Computed values

Calculations on B1 silicon carbide with r²SCAN+D3(BJ) (remark: doubtful: it includes the strain energy of another functional's geometry) yield an E − E(P3m1) of 801.8 meV per atom.